{"compound": "Ir6MoTa", "space_group": "P-6m2, #187", "method": "DFT-r2SCAN", "formation energy [eV per atom]": -0.6}
{"compound": "RhRe4Ti5", "space_group": "P4/mmm, #123", "method": "DFT-r2SCAN", "formation energy [eV per atom]": -0.6}
{"compound": "NiLaCa2", "space_group": "Cmcm, #63", "method": "DFT-r2SCAN", "formation energy [eV per atom]": -0.1}
{"compound": "Ir5CuS8", "space_group": "F-43m, #216", "method": "DFT-r2SCAN", "formation energy [eV per atom]": -0.4}
{"compound": "PdIrLa4Te2", "space_group": "P2/m, #10", "method": "r2SCAN+rVV10", "formation energy [eV per atom]": -1.3}
{"compound": "Ba5As2", "space_group": "C2/c, #15", "method": "r2SCAN+rVV10", "formation energy [eV per atom]": -1.0}
{"compound": "La2AuGa3Al4", "space_group": "P-4m2", "method": "DFT-r2SCAN", "formation energy [eV per atom]": -0.6}
{"compound": "Pt6VTa", "space_group": "P4/mmm, #123", "method": "DFT-r2SCAN", "formation energy [eV per atom]": -0.6}
{"compound": "K2CeCuCl8", "space_group": "P-1", "method": "r2SCAN+rVV10", "formation energy [eV per atom]": -1.9}
{"compound": "Ag5Ga4", "space_group": "I4/mmm", "method": "DFT-r2SCAN", "formation energy [eV per atom]": 0.1}
{"compound": "AgPt2Sr6", "space_group": "P-31m, #162", "method": "DFT-r2SCAN", "formation energy [eV per atom]": -0.5}
{"compound": "C4H4CaO6", "space_group": "C2/c", "method": "r2SCAN+rVV10", "formation energy [eV per atom]": -1.3}
{"compound": "Y4InSi", "space_group": "P21/m", "method": "DFT-r2SCAN", "formation energy [eV per atom]": -0.5}
{"compound": "KGaH4", "space_group": "Pnma", "method": "DFT-r2SCAN", "formation energy [eV per atom]": -0.3}
{"compound": "AgCoLa2", "space_group": "P2_1/m, #11", "method": "DFT-r2SCAN", "formation energy [eV per atom]": -0.1}
{"compound": "Zr3HfSc4", "space_group": "C2/m, #12", "method": "DFT-r2SCAN", "formation energy [eV per atom]": 0.1}
{"compound": "Zn4Cu5Ta", "space_group": "P4/mmm, #123", "method": "DFT-r2SCAN", "formation energy [eV per atom]": -0.1}
{"compound": "alpha-Ta5Si3", "space_group": "I4/mcm", "measured": "formation enthalpy -76 kcal/mol (298 K)", "method": "DFT-r2SCAN", "formation energy [eV per atom]": -0.7}
{"compound": "Mo5VNb4", "space_group": "P4/mmm, #123", "method": "DFT-r2SCAN", "formation energy [eV per atom]": -0.1}
{"compound": "Ga8Ag3Ho3", "space_group": "Immm, #71", "method": "DFT-r2SCAN", "formation energy [eV per atom]": -0.5}
{"compound": "Nb3SeBr4Cl3", "space_group": "P3m1, #156", "method": "r2SCAN+rVV10", "formation energy [eV per atom]": -1.4}
{"compound": "SnGaPd6", "space_group": "P4/mmm, #123", "method": "DFT-r2SCAN", "formation energy [eV per atom]": -0.5}
{"compound": "Pd8Ge", "space_group": "I4/mmm", "method": "DFT-r2SCAN", "formation energy [eV per atom]": -0.2}
{"compound": "VNbCP", "space_group": "P6_3mc, #186", "method": "DFT-r2SCAN", "formation energy [eV per atom]": -0.8}